| formula | space group | system | functional | remark | formation energy [eV] |
|---|---|---|---|---|---|
| Ni2Zn3Sn2 | P63/mmc | neutral Zn vacancy (9-fold site), 42-atom cell, from the pure elements | SevenNet-l3i5 (machine-learned potential) | - | 1.01 |
| monoclinic Ba4BiOTe | #11 | Vac_Bi^0, 28-atom supercell, referenced to the pure elements | rev-vdW-DF2 | doubtful: it includes the strain energy of another functional's geometry | 3.36 |
| La2ScAlO6 | R3 | neutral O interstitial, 30-atom cell, from the pure elements | MACE-MPA-0 (machine-learned potential) | - | 0.15 |
| trigonal ordered In0.25Al0.75P0.25As0.75 | #156 | Vac_Al^0 (site 1 of 3), 32-atom supercell, referenced to the pure elements | DFT-r2SCAN | - | 4.63 |